{"formula": "monoclinic ZrO₂", "sg": "P2₁/c, no. 14", "case": "interstitial zirconium, charge +3, spin 1/2, about C1 symmetry, nucleus: O with 4 Zr at 2.07 to 2.30 Å, 4.02 Å from the atom with the most spin", "xc": "HSE06 hybrid DFT", "¹⁷O HFC principal value Aii (lowest in magnitude) [MHz]": 1.33, "principal component of A(¹⁷O) with the second-largest magnitude [MHz]": 1.87, "¹⁷O HFC principal value Aii (greatest in magnitude) [MHz]": -5.01, "core correction A1c to the ¹⁷O Fermi-contact hyperfine coupling [MHz]": 1.29}
{"formula": "monoclinic HfO₂", "sg": "P2₁/c, no. 14", "case": "chromium substitutional on hafnium, charge -2, spin 2, about C1 symmetry, nucleus: O with 2 Hf at 1.95 to 1.96 Å, 2.61 Å from the atom with the most spin", "xc": "HSE06 hybrid DFT", "¹⁷O HFC principal value Aii (lowest in magnitude) [MHz]": -3.96, "principal component of A(¹⁷O) with the second-largest magnitude [MHz]": -4.03, "¹⁷O HFC principal value Aii (greatest in magnitude) [MHz]": -6.95, "core correction A1c to the ¹⁷O Fermi-contact hyperfine coupling [MHz]": 0.42}